Calculated properties

- SnSi2GeO8 (space group Pmmm): PBEsol volume 9 A^3/atom